Simulation summary

Task: estimate the hybrid DFT (HSE06) result for a substitutional gold impurity at the rhodium site (Au_Rh) (site 1 of 3) in Sc2Ir3Rh3B4 [P2/m, monoclinic] (1 in 6).
Answer: D(E) averaged from about 0.4 eV below to about 0.4 eV above EF 0.255 states/eV per atom

Task: estimate the DFT (r2SCAN) result for a neutral native chlorine interstitial (Cl_i) in CsRbK2Cl4 [P2/m, monoclinic] (32-atom cell).
Answer: maximum change in position of a host atom 0.539 angstrom

Q: What does r²SCAN+D3(BJ) give for a substitutional bismuth impurity at the rhenium site (Bi_Re) in Nb2WReSe8 [Pmm2, orthorhombic] (1 in 4)?
A: The ΔE_sub is 0.81 eV.

Task: estimate the DFT-PBEsol result for the (0 0 1) surface plane of Ta6Cr5Mn [Immm, orthorhombic] (13.0 Å film).
Answer: WF 4.75 eV